crystal	symmetry	case	functional	result
Mo2S2SeTe	P3m1	-	r2SCAN+rVV10	crystallographic density Dx 6.313 g cm⁻³; average nearest-neighbor distance ⟨dNN⟩ 2.513 Å; lattice parameter a 3.321 Å; lattice parameter c 12.73 Å; average distance from the Mo site to its 6 nearest neighbors 2.532 Å
La₄Ni₄As₂SbP	Imm2, #44	-	r2SCAN	crystallographic density Dx 7.196 g cm⁻³; average nearest-neighbor distance ⟨dNN⟩ 2.602 Å; lattice parameter a 4.160 Å; unit cell dimension b 16.68 Å; lattice parameter c 7.271 Å; average bond length from P to its 3 closest atoms 2.289 Å
Zr₄CO	P2/m, #10	-	HSE06	bulk modulus B0 151 GPa
Mg₂CuAlSe₄	I4̄2m, #121	under biaxial strain of -3% in the (100) plane	r2SCAN+D4+SOC	atomic volume 23 Å^3/atom